[RPBE//r²SCAN+rVV10] Si(001)-(2×1) with all other surface sites capped by H, reaction SiH2Cl2(g) → SiH2Cl* + Cl* (dissociative adsorption) at neighbouring atoms of two dimers in one row (bare Si and bare Si), 2.36 nm² surface cell (remark: not checked against measurements): adsorption energy of the reactant before it reacts (negative values mean binding) = 0.25 eV, reaction energy relative to the separated reactants = -1.81 eV
[transition-state theory with Eckart tunneling on r²SCAN-D4//ωB97X-D3(BJ)] the gas-phase reaction HfCl4 + cyclo[NHSiH2NHSiH2] → Hf(NHSiH2NHSiH2Cl)Cl3, second reactant: a molecular model of a silazane ring of two Si; surface modeled: silicon nitride (remark: not checked against measurements; a structure keeps a stray imaginary mode; overstated, as the saddle lies below the reactants): log₁₀ of the second-order rate constant (cm³ molecule⁻¹ s⁻¹) in the infinite-pressure limit at 100 °C = -12.6, log₁₀ of the second-order rate constant (cm³ molecule⁻¹ s⁻¹) in the infinite-pressure limit at 200 °C = -13.1, log₁₀ of the second-order rate constant (cm³ molecule⁻¹ s⁻¹) in the infinite-pressure limit at 300 °C = -13.4, log₁₀ of the second-order rate constant (cm³ molecule⁻¹ s⁻¹) in the infinite-pressure limit at 400 °C = -13.6
[ωB97M-V//r²SCAN+rVV10] CF3COOH on am-SiO2 with a surface OH concentration of 4.1×10¹⁴ cm⁻², non-dissociative adsorption, θ = 0.69 nm⁻² (remark: the same calculation in r2SCAN+rVV10 missed its lab check; one small patch, and a learned potential made the glass; the surface is metastable, as it has a lower form): adsorption energy E_ads (negative = exothermic) = -1.00 eV
[r²SCAN+rVV10] perovskite SrTiO3 with 1 Al and 1 Ta both substituting for Ti per 4 formula units, energetically most favorable arrangement found, stress-free cell (P4/m) (remark: not checked against measurements): mean Ti–X distance (X = bonded atom) = 1.957 Å, shortest nearest-neighbour bond length at Ti sites = 1.933 Å, effective coordination number (ECN) of titanium = 6, maximum displacement of titanium atoms from their ideal sites = 0.00 Å, maximum displacement of oxygen atoms from their ideal sites = 0.35 Å
[r2SCAN meta-GGA] low-density non-crystalline InGaZnO4 (mass density 5.53 g/cm³), 10 O atoms (those within 4 Å of the defect) at an O vacancy (charge 0; the missing O was bonded to 2 In and 1 Ga; nearest metals In at 1.9 Å, In at 2.0 Å, Ga at 2.9 Å, Zn at 3.9 Å and Zn at 4.0 Å) (remark: not checked against measurements; a learned potential made the glass): initial-state contribution to the mean oxygen 1s binding-energy shift from the same atoms in the absence of the defect = -0.14 eV
[DFT-LDA] polar orthorhombic (Pca21) ZrO2 with La on 3.12% of the cation sites and Cl on 1.56% of the anion sites, stress-free, one quasi-random Zr31LaO63Cl cell (remark: not checked against measurements): K_VRH = 212 GPa, shear modulus (Voigt–Reuss–Hill average) = 104 GPa
[DD-PBE0] N on O's site in amorphous In-Ga-Zn oxide (In:Ga:Zn = 2:1:3), at an O site originally bonded to Zn at 1.88 Å, Zn at 1.92 Å, In at 2.04 Å, Fermi level at the conduction band minimum, against ½N2 and ½O2 (remark: a learned potential made the glass; not checked against measurements, and a related check on crystals missed; one site in one model): charged-state formation energy (q = -1) = 4.01 eV
[PBEsol at r²SCAN's lattice] HfZrO4 (space group Pc), interstitial H, polar orthorhombic phase, Hf and Zr in alternate (001) planes, charge +1, C1 symmetry, local vibrational mode: the 2nd highest of 3, a bend or wag of H across its bond to O: harmonic vibrational frequency = 927 1/cm
[scalar-relativistic PBE0] isolated Ne⁰–P⁰ atom pair, most stable electronic state found, E = 0 for the dissociated atoms (remark: not checked against measurements): interatomic potential energy U(r) at r = 2.4 Å = 0.427 eV, interatomic potential energy U(r) at r = 2.6 Å = 0.216 eV, interatomic potential energy U(r) at r = 2.8 Å = 0.105 eV, interatomic potential energy U(r) at r = 3 Å = 0.049 eV
[r²SCAN+rVV10] Hf-doped rocksalt Al0.67Sc0.33N with Hf on 18.8% of cation sites and charge-compensating cation vacancies on 6.25%, 0 GPa, Al20Sc16Hf9N48 quasirandom supercell, single configuration (remark: this method missed its lab check): energy above the wurtzite phase = -61.4 meV per formula unit
[r²SCAN+rVV10] chlorinated monoclinic HfO2(-111), with 9.2 Cl per nm², reaction Hf(THF)* + THF(g) → Hf(THF)2* at a top Hf atom (originally bonded to 4 O and 3 Cl), 1.31 nm² cell (remark: not checked against measurements; a state may be metastable; crowded by its periodic images; includes the strain of a crowded layer; may include a rearrangement of the surface): ligand uptake energy (negative = exothermic) = -0.78 eV
[r2SCAN meta-GGA] Ag (space group No. 225), H–vacancy complex, H in 5-fold Ag coordination: ħω_min of the three H normal modes (frozen host) = 58 meV, second-lowest of the three local vibrational mode energies of H (host atoms fixed) = 67 meV, highest vibrational mode energy ħω of H (host atoms fixed) = 67 meV
[rev-vdW-DF2] the reaction CHCHCHCHCCHC* + O* → CCHCHCHCCHC* + OH* on Ru(10-11) (remark: this method missed its lab check): activation energy relative to the separately adsorbed reactants = 1.33 eV
[r²SCAN+rVV10] anatase TiO2(001) with a terminal hydroxyl coverage of 4.7 OH/nm², reaction O-H* + Hf(NMe2)4 → O-Hf(NMe2)3* + HNMe2 (first ligand exchange), 1.28 nm² surface cell: length of the newly formed Hf-O bond in the product = 2.05 Å
[rev-vdW-DF2//r²SCAN+rVV10] SiHCl3 adsorbate on a hydroxylated monoclinic ZrO2(-111) surface with a bridging OH coverage of 4.5 per nm², coverage 0.75 per nm², reacted: split into SiHCl2 (on O and Zr) and Cl (on Zr), 1 Si-Cl bond opened (remark: not checked against measurements; other products may be lower): reactive adsorption energy from the gas (negative if exothermic) = -1.90 eV
[HSE06 on r²SCAN geometries] amorphous In-Zn oxide (In:Zn = 5:1), O atom (neighbours In at 2.03 Å (which has 5 O), In at 2.08 Å (6 O), In at 2.13 Å (6 O); H at 2.20 Å; 2.2 Å from the defect) at interstitial H (charge 0; as H on metal; nearest metals In at 2.0 Å, In at 2.1 Å, Zn at 3.1 Å, In at 3.2 Å and In at 3.5 Å) (remark: a learned potential made the glass; the structure isn't a minimum in HSE06; this form is never the stable one in HSE06): isotropic hyperfine interaction constant of the ¹⁷O nucleus = -44.0 MHz, ¹⁷O hyperfine principal value (smallest in magnitude) = -10.0 MHz, intermediate-magnitude principal component of the oxygen-17 hyperfine interaction = -11.0 MHz, principal value of A(¹⁷O) with the largest magnitude = -112 MHz
[r²SCAN+rVV10] bare amorphous Al2O3, surface O atom (bonded to 2 Al, and to Hf of the adsorbate; 0.2 Å above the adsorbate-free surface's top heavy atom; one of 2 alike) beside intact adsorbed HfCl4, coverage 0.90 per nm² (remark: one small patch, and a learned potential made the glass; at best metastable, as a reacted form is lower): shortest O–Al bond length = 1.77 Å, maximum O–Al bond length = 1.91 Å, r(O_surf–Hf_ads) = 2.13 Å
[harmonic transition-state theory on rev-vdW-DF2] the reaction CH3NCH2* → CH3NCH* + H* on Al-terminated γ-TiAl(110) (remark: this method missed its lab check on barriers): log10(kf/s⁻¹) at 200 °C = 10.7, log10(kf/s⁻¹) at 300 °C = 11.2, log10(kf/s⁻¹) at 400 °C = 11.5, log₁₀(k_−1/s⁻¹), reverse step, per site with θ = 1 for each reacting adsorbate, T = 300 °C = 5.9, log10 of the reactive sticking probability at 300 °C = 0.0
[LAK on r²SCAN geometries] a-InZnO (In:Zn = 2:1), O atom (neighbours Zn at 2.02 Å (which has 4 O), In at 2.09 Å (6 O), Zn at 2.09 Å (5 O), In at 2.16 Å (5 O); 2.66 Å from the defect) at interstitial H (charge 0; as H on metal; nearest metals Zn at 1.7 Å, In at 2.1 Å, Zn at 3.0 Å, Zn at 3.3 Å and In at 3.4 Å) (remark: a learned potential made the glass; the structure isn't a minimum in HSE06; this form is never the stable one in HSE06): isotropic hyperfine interaction constant of the ¹⁷O nucleus = -18.0 MHz, ¹⁷O hyperfine principal value (smallest in magnitude) = -5.3 MHz, intermediate-magnitude principal component of the oxygen-17 hyperfine interaction = -5.5 MHz, principal value of A(¹⁷O) with the largest magnitude = -43.3 MHz
[optB88-vdW//rev-vdW-DF2] HCOOH(ads) → COOH(ads) + H(ads) on Mo(110) at a F precoverage of 7.1 nm⁻², surface cell area 1.12 nm² (remark: the same calculation in rev-vdW-DF2 missed its lab check on clean surfaces' barriers; the layer rearranges into a higher form than its reference, and a lower one may exist; the barrier may be too high, as the path starts above the reactants' lowest state): transition-state energy relative to the adsorbed reactant = 0.59 eV
[r²SCAN+rVV10] single Mo adatom on the Mo/Ta(110) surface alloy with 25% Mo in the top layer (remark: the added element's arrangement is assumed): closest Mo separation at the energetically most favourable adsorption site = 2.33 Å, adatom height at the lowest-energy site, relative to the outermost atom of the clean surface = 1.64 Å, atoms-in-molecules (AIM) charge at the lowest-energy site = -0.41 e, absolute Hirshfeld spin moment of the adatom at its most stable site = 0.00 Bohr magnetons
[r2SCAN meta-GGA] amorphous In-Ga-Zn oxide (In:Ga:Zn = 4:1:1), O atom (bonded to 2 In and 2 Zn; to 2 In and 1 Zn without the defect; 3.62 Å from the defect) at an O vacancy holding one H (charge -1; as H on metal; the missing O was bonded to 1 In and 2 Ga; nearest metals Zn at 1.7 Å, In at 1.8 Å, In at 2.3 Å, In at 2.4 Å and Ga at 3.5 Å) (remark: such values missed their lab check; a learned potential made the glass; metals trap two of the electrons, and in HSE06 such forms are almost never as stable as charge +1): nuclear quadrupole coupling constant C_Q of ¹⁷O = 3.95 MHz, quadrupole asymmetry parameter η = 0.38
[HSE06 on r²SCAN geometries] InP (space group No. 216), B substituting for In at the P core of the Lomer edge dislocation, Burgers vector 1/2⟨110⟩, line along ⟨110⟩, glide plane (001), core structure: 5/7 ring, one defect per 16.7 Å of line (remark: not checked against measurements; the crystal between the cell's cores is strongly sheared): stable q (core site, EF − EV = Eg/2) = 0.00 e, ground-state charge of the defect in bulk material away from the dislocation, EF at the middle of the band gap = 0.00 e
[a collision-limit estimate on CCSD(T)//PBE0-D3(BJ)] gas-phase reaction SiCl3(OMe) → SiCl2(OMe) + Cl (remark: not checked against measurements): upper-limit estimate of log10(k∞ / s⁻¹) at T = 200 °C = -33.9, upper-limit estimate of log10(k∞ / s⁻¹) at T = 300 °C = -24.9, upper-limit estimate of log10(k∞ / s⁻¹) at T = 400 °C = -18.6
[r2SCAN meta-GGA] fcc-Cu(111)/bcc-W(110)/fcc-Cu(111) double interface enclosing 4 atomic planes of W, bottom/middle/top, surface cell ratio 9:7:9, ε_max = 1.7%, in-plane rotation of close-packed rows between adjacent crystals 7° (lower interface), 7° (upper interface), twin-related leads (remark: an idealized interface): interlayer spacing at the W/top Cu interface = 2.24 Å, separation of the closest W–Cu atom pair across the boundary between the W and the upper Cu = 2.61 Å
[PBE0-D3(BJ)//ωB97X-D3(BJ)] the gas-phase dissociative ionization e⁻ + Ir(NH2)2 → Ir(NH2)⁺ + NH2 + 2 e⁻ (remark: not checked against measurements): thermodynamic threshold energy at 0 K = 11.61 eV
[r²SCAN+rVV10] bare W(110), reaction [C4H7O]* + Hf(MeCp)2Me(OMe) → Me* + [C4H7O]Hf(MeCp)2(OMe)* (Hf(MeCp)2Me(OMe) = methoxo(methyl)bis(methylcyclopentadienyl)hafnium) at a full inhibitor layer of butanal (bound by butanal → C4H7O* + ½ H2; 4.0 per nm²), 1.48 nm² cell (remark: not checked against measurements; a product has no bond to the surface, and might desorb): reaction energy to the adsorbed products, relative to the separated reactants = -0.57 eV
[ωB97M-V//ωB97X-D3(BJ)] the gas-phase dissociative electron attachment e⁻ + Nb(NtBu)Br3 → Nb(NtBu)Br2⁻ + Br (remark: not checked against measurements): thermodynamic threshold energy at 0 K = 1.90 eV
[DFT (PBEsol)] (110)-oriented SrTiO3/BaTiO3 perovskite superlattice, 2 and 2 cation planes in turn, stress-free, space group Pc, pseudocubic axes a ≤ b (remark: not checked against measurements; the cell is polar, so this may be a frozen ferroelectric's response; omits the quantum motion that keeps real SrTiO3 non-polar): polarization P from ionic displacements and formal charges = 19.4 μC/cm²
[detailed balance with unit sticking on r²SCAN+rVV10//rev-vdW-DF2] NH3 adsorbed on the (010) surface of NiSi with mixed Ni/Si termination (lattice parameters b < a < c) (remark: the same calculation in rev-vdW-DF2 missed its lab check on binding energies): log10 of the desorption rate constant in s⁻¹ at 200 °C = 3.0, log10 of the desorption rate constant in s⁻¹ at 300 °C = 5.2, log10 of the desorption rate constant in s⁻¹ at 400 °C = 6.8
[r2SCAN meta-GGA] Cu (space group Fm-3m), W-P pair (W on Cu's site and P on Cu's site), 108-site supercell, 2.44 Å apart, on lattice sites 2.53 Å apart, sharing 4 host neighbours: excess relaxation volume of the pair over the two separated defects combined = 0.1 Å^3, max. displacement of a matrix atom = 0.12 Å, partial charge on tungsten from Bader analysis = 0.61 e, closest W-Cu contact = 2.58 Å, offset Δr(W) from the lattice site = 0.12 Å, partial charge on phosphorus from Bader analysis = -0.59 e
[r²SCAN + T-matrix and Boltzmann transport] wurtzite AlN (space group P63mc), O on N's site, charge +1, no free-carrier scattering, 1e20 defects/cm³, averaged over directions (remark: this method missed its lab check on dopants that give free carriers; the defect's scattering is probably a little low): phonon heat conductivity at a temperature of 200 K = 583 W/(m·K), phonon heat conductivity at a temperature of 400 K = 200 W/(m·K), phonon heat conductivity at a temperature of 600 K = 122 W/(m·K)